Simulation summary

Compound; Symmetry; Case; Theory; Remark; Isotropic ¹¹B hyperfine coupling constant [MHz]; Dipolar hyperfine coupling T of ¹¹B (A∥ = a_iso + 2T) [MHz]
h-BN; P6_3/mmc; pair made of hydrogen at an interstitial site and a nitrogen monovacancy, at the measured lattice, charge +1, spin 1/2, about Cs symmetry, nucleus: B with 3 N at 1.43 to 1.47 Å, 2.43 Å from the atom with the most spin, mean of 2 alike; HSE06; "this charge is never the stable one; in a test radical the isotropic part was over 25% off the all-electron value"; 12.0; 1.57